reaction Ru(acac)3(g) + 3/4 (CH3)3CNH2(g) → Ru(s) + 57/8 C2H4(g) + 3 CO2(g) + 3/4 HCN(g), acac: acetylacetonate | optB88-vdW//rev-vdW-DF2 (remark: this method missed its lab check, putting depositions too far uphill) | reaction energy (electronic): 6.07 eV | ΔrG at 200 °C, pi = 1 bar for every gas: -1.45 eV | ΔrG at 300 °C, pi = 1 bar for every gas: -2.86 eV | ΔrG at 400 °C, pi = 1 bar for every gas: -4.26 eV